Calculated properties

* boron nitride (#216), diffusion of interstitial K, path: the lowest for long-range travel, charge +1: DFT (PBEsol) (remark: not checked against measurements) E_m 1.48 eV
* tantalum monocarbide (#225), vacancy-mediated migration of Rh, occupying the C lattice site, associated with a missing C atom: r2SCAN meta-GGA (remark: not checked against measurements; activation energies built on it missed their lab check) migration energy for three-dimensional diffusion 3.09 eV, highest saddle-point energy for solute jumps, relative to the most stable solute–vacancy pair 2.09 eV